Compound; Space group; Functional; Result
tetragonal YIrPtGe₂; P4/nmm, no. 129; r2SCAN; states at Fermi level with spin-orbit coupling 0.49 per eV per atom
tetragonal Hf₄RuZn₃; P4/mmm, no. 123; r2SCAN; "states at Fermi level with spin-orbit coupling 0.26 per eV per atom; cohesive energy with spin-orbit coupling 4.71 eV/atom"